Computed values

According to PBEsol on rescaled r2SCAN geometries, B trapped at a vacancy of O in RuO2 [P42/mnm] (B next to 4 O) (remark: not checked against measurements; run without spin, though r2SCAN would give the crystal moments) has a binding energy of interstitial B to the vacancy (positive if they attract, without zero-point energy) of 0.18 eV and a binding energy of interstitial B to the vacancy (positive if they attract, with zero-point energy from r2SCAN) of 0.18 eV. According to LDA on r2SCAN+rVV10 geometries, a ferroelectric Pca2_1 ZrO2(001) film sandwiched between Mo(110) electrodes under short-circuit conditions (10 cation monolayers, bcc molybdenum epitaxially strained to the film, atomically sharp interfaces, single domain, P measured from cubic fluorite) (remark: not checked against measurements) has an out-of-plane electric field in the film (negative if it opposes the polarization) of -0.1 MV/cm. At the r2SCAN with semicore states level, an O atom (bonded to 3 Ga at 1.86 to 1.91 Å) in amorphous In-Ga-Zn oxide (In:Ga:Zn = 1:4:1) (defect-free, quenched sample 3) (remark: such values missed their lab check; a learned potential made the glass) shows a quadrupole coupling C_Q of ¹⁷O of 5.36 MHz. At the PBEsol on r2SCAN geometries level, Mg diffusing by the vacancy mechanism in IrSi (iridium monosilicide) [Pnma] (Si sublattice, paired with V_Si, lattice parameters b < a < c) (remark: the same calculation in r2SCAN missed its lab check; an upper bound) shows an activation energy of diffusion at a fixed vacancy concentration of 1.04 eV. At the r2SCAN meta-GGA level, Zn(Ga)-Li(Ga) in monoclinic gallia (most favourable atomic arrangement for each defect charge) (remark: the supercell may bias an open shell's anisotropy; not checked against measurements) shows a lowest principal value of the elastic dipole (positive if it expands the crystal) (charge 0) of -1.1 eV, a middle principal value of the elastic dipole (positive if it expands the crystal) (charge 0) of 6.1 eV and a highest principal value of the elastic dipole (positive if it expands the crystal) (charge 0) of 16.1 eV. At the r2SCAN+rVV10 on r2SCAN geometries level, interstitial Mg in borosilicate glass at 4 B : 15 Si (charge state +1, EF at midgap, averaged over the lowest-energy site of each cell) (remark: not checked against measurements; the glass is a bond-switching model) shows a solution energy (against bulk Mg) of 0.51 eV and a solution energy (against a free Mg atom) of -1.30 eV. At the r2SCAN meta-GGA level, an O atom (neighbours Zn at 1.93 Å (which has 4 O), Zn at 2.01 Å (3 O), Ga at 2.02 Å (4 O), Zn at 2.02 Å (4 O); 2.64 Å from the defect) at an O vacancy (charge 0; the missing O was bonded to 2 In, 1 Ga and 1 Zn; nearest metals In at 1.7 Å, Zn at 1.9 Å, Ga at 2.1 Å, In at 2.7 Å and Zn at 3.7 Å) in amorphous mixed oxide of indium, gallium and zinc in the atomic proportions 2:1:3 (remark: such values missed their lab check; a learned potential made the glass; the sign means little, as η is near 1) shows a quadrupole coupling C_Q of ¹⁷O of -1.83 MHz and a field-gradient asymmetry η of 0.84. At the r2SCAN on HSE06 geometries level, N(O)-Al(Zr) in m-zirconium oxide (charge +3, spin 1/2, on the O site with 3 Zr at a mean 2.09 Å, about C1 symmetry, nucleus: O with 1 N at 1.30 Å and 2 Zr at 2.18 to 2.40 Å, 1.3 Å from the atom with the most spin) (remark: in a test radical the isotropic part was over 25% off the all-electron value) shows an isotropic ¹⁷O hyperfine coupling a of -34.9 MHz and an axial ¹⁷O hyperfine coupling b (A∥ = a + 2b) of -41.3 MHz. At the DD-PBE0 on HSE06 geometries level, Si(C)-B(C) in 4H-silicon carbide (4H polytype, charge 0, spin 1/2, on the quasi-cubic site of C and the quasi-cubic site of C, about C1 symmetry, nucleus: C with 4 Si at 1.88 to 1.90 Å, 6.15 Å from the atom with the most spin) shows an isotropic ¹³C hyperfine coupling a of 12.9 MHz, an axial ¹³C hyperfine coupling b (A∥ = a + 2b) of 4.11 MHz and a net spin on the atom (in its Voronoi cell) of 0.040 electrons. According to harmonic transition-state theory on RPBE//rev-vdW-DF2, the reaction Al(CH3CH(CH2)CH3)2(iPr-amd)* → Al(CH3CH(CH2)CH3)2* + iPr-amd* on Al/Cu-terminated θ-CuAl2(101) (iPr-amd: N,N'-diisopropylacetamidinate) (remark: the surface itself rearranges) has a log10 of the backward rate constant in s⁻¹ (300 °C, per site at unit coverages) of 3.7 and a log10 of the reaction probability per collision from the gas (300 °C) of -21.4. According to r2SCAN+rVV10, (Be_Zn)_4 in wurtzite ZnO, 16-f.u. cell (one SQS supercell, lattice and ions fully relaxed) (remark: not checked against measurements; the rock-salt cell is probably only metastable; the rock-salt cell is far from its ideal form; functionals give different forms of the rock-salt cell; the wurtzite cell's phonons weren't tested) has an energy relative to the rock-salt phase of -285.5 meV per formula unit. According to harmonic transition-state theory on r2SCAN+rVV10//rev-vdW-DF2, the reaction Al(N(CH3)2)2(acac)* → Al(N(CH3)2)(acac)* + N(CH3)2* on Al/Cu-terminated η2-CuAl(001) (axes b < c < a) (acac: acetylacetonate) (remark: the same calculation in rev-vdW-DF2 missed its lab check on barriers) has a log10 of the forward rate constant in s⁻¹ (200 °C) of 7.3, a log10 of the forward rate constant in s⁻¹ (300 °C) of 8.5, a log10 of the forward rate constant in s⁻¹ (400 °C) of 9.2, a log10 of the backward rate constant in s⁻¹ (300 °C, per site at unit coverages) of 7.7 and a log10 of the reaction probability per collision from the gas (300 °C) of 0.0. According to PBEsol on HSE06 geometries, Sn(Hf)-Lu(Hf) in monoclinic hafnium dioxide (charge +1, spin 1, about C1 symmetry, nucleus: Lu with 7 O at 2.19 to 2.38 Å, part of the defect, 2.23 Å from the atom with the most spin) (remark: the isotropic part lacks core polarization) has an isotropic ¹⁷⁵Lu hyperfine coupling a of 2.21 MHz and an axial ¹⁷⁵Lu hyperfine coupling b (A∥ = a + 2b) of 7.44 MHz. At the TASK on r2SCAN geometries level, Pmc21 MgZnO2 doped with 2.6×10^21 cm^-3 F on O sites (6.25% substitution) (ordered alloy, periodic array of neutral dopants, site beside 2 Mg and 2 Zn, at the undoped r2SCAN lattice, site symmetry m, no spin-orbit coupling) (remark: the same calculation in HSE06 missed its lab check; another form is close in energy, and other methods may prefer it) shows a calculated change in the band gap (undoped host with as many electrons in jellium) of -0.184 eV, a rise of the absorption edge (undoped host with as many electrons in jellium) of 1.350 eV, an optical effective mass (undoped host with as many electrons in jellium) of 0.593 m_e and a unscreened plasma energy (undoped host with as many electrons in jellium) of 2.48 eV. At the PBEsol ΔSCF on r2SCAN+rVV10 geometries level, a surface Si atom (bonded to 3 Si, and to Cl of the adsorbate; 0.3 Å below the adsorbate-free surface's top heavy atom; one of 2 alike) beside reacted WCl5 (split into Cl3W (on Si) and 2 × Cl (on Si)) on clean Si(100)-p(2×2) with buckled dimers (θ = 0.85 nm⁻²) (remark: its lab check passed, but had no case like this; other products may be lower) shows a core-level Si 2p3/2 binding energy (from the vacuum level of the adsorbate-free surface, calibrated to one measured line) of 105.14 eV and a core-level Si 2p3/2 binding-energy shift (relative to the substrate's own line) of 0.80 eV. At the harmonic transition-state theory on rev-vdW-DF2 level, the reaction RhCl3* → RhCl2* + Cl* on Rh(111) precovered with 9.9 Si per nm² (1.01 nm² cell) (remark: this method missed its lab check on clean surfaces' barriers; a bond is so stretched that an adsorbate may be little more than its pieces; it may split as it lands; may be too fast, as any rise to the separated fragments isn't counted) shows a log10 of the forward rate constant in s⁻¹ (200 °C) of 9.9, a log10 of the forward rate constant in s⁻¹ (300 °C) of 10.3 and a log10 of the forward rate constant in s⁻¹ (400 °C) of 10.6.